Calculated properties

Within DFT-PBEsol, AlBAs2 (space group P-4m2) (remark: doubtful) is found to have an electron effective mass of 0.41 m_e.

Within PET-OMat-S (machine-learned potential), orthorhombic Ag2CuSn (space group Imm2, no. 44) is found to have a formation energy of 0.05 eV/atom.